First-principles data

Formula	Symmetry	Case	experiment	Method	Result
La₃CuGaS₇	P6₃	-	-	r2SCANh	E_form -1.83 eV atom⁻¹
CsIr₂Si₂ (001)	I4/mmm	another cut	-	DFT-PBE	surface energy per unit area 0.46 J/m^2
KAlSbH	Pmn2₁	-	-	r2SCAN+rVV10	mean atomic volume 25.5 Å^3/atom
Mg₂Ni₃P	R-3m	-	-	DFT-r2SCAN	density 5.61 g cm⁻³; energy above the convex hull of competing phases -44 meV per atom; atomisation energy per atom 3.94 eV atom⁻¹; electronic density of states at the Fermi level N(EF) 0.53 per eV per atom
CsCl-type LaIn (111)	-	-	-	DFT-r2SCAN	electron work function 3.43 eV
Al2TeSe2	Cc	(100) surface	-	r2SCAN+rVV10	VBM depth below vacuum (semi-local functional) 5.24 eV; electron affinity χ from a semilocal functional 3.81 eV
ScOI	P4/nmm	-	-	r2SCAN+rVV10	mean atomic volume 20.8 Å^3/atom
Cu on Pd(100) (strain −2%, substrate temperature 340 K, deposition rate 0.2 ML/s)	-	-	-	PBE barriers and bonds in kinetic Monte Carlo	decimal logarithm of the island density per square centimetre 13.00; fraction of the seed layer still exposed at 1 ML 1.05 %
KBrCl₂	Pnma	-	-	r2SCAN+rVV10	mean atomic volume 27.7 Å^3/atom
ZnGe₃AsF	Imma	-	-	DFT-HSE06	E_form -0.66 eV atom⁻¹
ThGe₂O₆	P-31m	-	-	DFT-r2SCAN	E_form -2.61 eV atom⁻¹
PbCuI₃	C2/m	-	-	DFT-HSE06	calculated smallest valence-to-conduction band separation at the same k-point 2.77 eV
YAlGe	Cmcm	-	-	DFT-r2SCAN	net spin moment 0.00 μB per atom
KLaBe4N4	P4/nbm	-	-	r2SCAN+rVV10	calculated band gap 2.24 eV
Si: silicon with 1 As added and 3 Si removed, in charge state −2, structure b84e03	-	-	-	DFT-r2SCAN	E − E_initial -0.68 eV
LaCuS2	P21/c	-	density 5.29 g/cm³ (monoclinic, single crystal, directly measured density)	DFT-r2SCAN	density 5.33 g cm⁻³; atomisation energy per atom 5.13 eV atom⁻¹
Cu_(1−x)Ag_x (x = 0.3%) with 40 nm crystallites and Σ5(310) grain boundaries	-	-	-	PBE with saddles	activation energy Q of the metal in the covered grain boundary 1.18 eV; in-grain solute concentration cg 0.021 at%; seg. energy -0.693 eV; decimal logarithm of the life in hours 4.70
Li2SeO4	I-42d	-	-	DFT-r2SCAN	net spin moment 0.00 μB per atom
calculated GeFBrI(CH₃) structure	-	-	-	r2SCAN-D4	E_lattice 61.8 kJ/mol; molar volume Vm 93.5 cm³/mol
NpAg₂Au₂	C2/m	-	-	DFT-r2SCAN	mean atomic volume 20.5 Å^3/atom
CdAlCl₄ (001)	P-1	-	-	DD-RSH-CAM, with the vacuum from r2SCAN+rVV10	DD-RSH-CAM ionization potential 7.50 eV; electron affinity (EA) from the DD-RSH-CAM hybrid functional 2.24 eV
ThRuGe₂	Cmcm	-	-	DFT-r2SCAN	density 9.99 g cm⁻³; energy above the convex hull of competing phases 21 meV per atom; atomisation energy per atom 5.70 eV atom⁻¹; electronic density of states at the Fermi level N(EF) 0.35 per eV per atom
Cs₂Cu₂ZrTe₄	C222	-	-	DFT-r2SCAN	mean atomic volume 34.2 Å^3/atom
YCuSb	F-43m	(331) surface	-	DFT-r2SCAN	surface energy per unit area 0.73 J/m^2